{"compound": "GaN(10-10) with all outermost Ga and N atoms singly capped by F and H respectively", "system": "etch step *NH + HBr(g) → Br (on 1 Ga) + *NH-H (HBr splitting its H-Br bond), supercell cross-section 0.99 nm²", "method": "r2SCAN+rVV10", "remark": "charges from the smooth valence density", "q_Bader(reacting Ga) at the TS [e]": 1.75, "q_Bader(reacting N) at the TS [e]": -1.56, "q_Bader(reacting Br) at the TS [e]": -0.48, "q_Bader(reacting H) at the TS [e]": 0.40}